Compound & System & Theory & Remark & Result \\
\hline
clean Ru(0001) & reaction APTES → Si(OEt)2(C3H8N)* + OEt* (APTES = (3-aminopropyl)triethoxysilane), 1.01 nm² cell, gas at 10 Pa & transition-state theory on optB88-vdW//r²SCAN+rVV10 & r2SCAN+rVV10 missed its lab check on sticking probabilities; crowded by its periodic images & log10 of the rate constant from the adsorbed state in s⁻¹ at 250 °C 9.5 \\
amorphous HfO2 with 6.7 OH per nm² & reaction O-H* + HfCl4 → O-HfCl3* + HCl at a full inhibitor layer of butylamine (bound by BuNH2 + OH* → C4H10N* + H2O; 4.2 per nm²), 1.19 nm² cell, gas at 10 Pa & transition-state theory on HSE06-D3(BJ)//r²SCAN+rVV10 & not checked against measurements; from a constrained structure, not a true saddle; one patch of a glass that a learned potential made; the top may be a constrained point on the way into the layer; with estimated vibrations & log10 of the rate constant from the adsorbed state in s⁻¹ at 250 °C 9.0 \\
bare W(110) & reaction Hf(NMe2)4 → Hf(NMe2)3* + NMe2* (Hf(NMe2)4 = tetrakis(dimethylamido)hafnium) at a full inhibitor layer of 1,3-dimethylimidazol-2-ylidene (bound by IMe → C5H7N2* + ½ H2; 3.4 per nm²), less one molecule per cell,, 1.48 nm² cell, gas at 10 Pa & transition-state theory on rev-vdW-DF2//r²SCAN+rVV10 & not checked against measurements; with estimated vibrations & log10 of the rate constant from the adsorbed state in s⁻¹ at 250 °C -10.9 \\
amorphous Si₃N₄, surface groups: 4.3 NH₂/nm² + 4.3 NH/nm² & reaction N-H* + MoO2Cl2 → N-MoO2Cl* + HCl at a full inhibitor layer of butylamine (bound by BuNH2 → C4H11N*; 1.7 per nm²), 1.16 nm² cell, gas at 10 Pa & transition-state theory on HSE06-D3(BJ)//r²SCAN+rVV10 & not checked against measurements; an unconfirmed saddle; its edge-sharing tetrahedra may be unusually reactive; one patch of a glass that a learned potential made; the slab has a lower form; with estimated vibrations & log10 of the rate constant from the adsorbed state in s⁻¹ at 400 °C 9.1 \\
amorphous Al2O3 with 7.2 OH per nm² & reaction O-[C4H12NSi]* + Hf(NMe2)4 → O-Hf(NMe2)3* + [C4H12NSi]NMe2 (Hf(NMe2)4 = tetrakis(dimethylamido)hafnium) at a full inhibitor layer of bis(dimethylamino)dimethylsilane (bound by SiMe2(NMe2)2 + H* → SiC4H12N* + C2H7N; 1.8 per nm²), 1.11 nm² cell, gas at 10 Pa & transition-state theory on rev-vdW-DF2//r²SCAN+rVV10 & not checked against measurements; from a constrained structure, not a true saddle; one patch of a glass that a learned potential made; the slab has a lower form; with estimated vibrations & log10 of the rate constant from the adsorbed state in s⁻¹ at 250 °C -13.7 \\
non-crystalline SiO₂ with 4.1 surface OH groups per square nanometer & reaction O-H* + RuO4 → O-RuO3(OH)* at a full inhibitor layer of acetic acid (bound by AcOH + OH* → C2H3O2* + H2O; 3.4 per nm²), less one molecule per cell,, 1.45 nm² cell, gas at 10 Pa & transition-state theory on optB88-vdW//r²SCAN+rVV10 & not checked against measurements; one patch of a glass that a learned potential made; the slab has a lower form; with estimated vibrations & log10 of the rate constant from the adsorbed state in s⁻¹ at 250 °C 0.1 \\
clean Mo(110) & reaction MoO2Cl2 → MoO2Cl* + Cl* at a full inhibitor layer of pyrrole (bound by pyrrole → C4H4N* + ½ H2; 4.6 per nm²), 1.54 nm² cell, gas at 10 Pa & transition-state theory on optB88-vdW//r²SCAN+rVV10 & not checked against measurements; from a constrained structure, not a true saddle; the adsorbed precursor is ionized, so this holds only at about one per cell; the inhibitors move aside, over an unknown barrier; the top may be a constrained point on the way into the layer; with estimated vibrations & log10 of the rate constant from the adsorbed state in s⁻¹ at 400 °C 9.1 \\
clean (100) surface of TiN & reaction HfCp2Me2 → Hf(C5H5)2Me* + Me* (HfCp2Me2 = bis(cyclopentadienyl)dimethylhafnium), 1.16 nm² cell, gas at 10 Pa & transition-state theory on optB88-vdW//r²SCAN+rVV10 & r2SCAN+rVV10 missed its lab check on sticking probabilities & log10 of the rate constant from the adsorbed state in s⁻¹ at 250 °C 2.5 \\
clean Cu(111) & reaction Hf(NMe2)4 → Hf(NMe2)3* + NMe2* (Hf(NMe2)4 = tetrakis(dimethylamido)hafnium) at a full inhibitor layer of ethanethiol (bound by EtSH → C2H5S* + ½ H2; 6.1 per nm²), less one molecule per cell,, 1.48 nm² cell, gas at 10 Pa & transition-state theory on optB88-vdW//r²SCAN+rVV10 & not checked against measurements; from a constrained structure, not a true saddle; with estimated vibrations & log10 of the rate constant from the adsorbed state in s⁻¹ at 250 °C -17.0 \\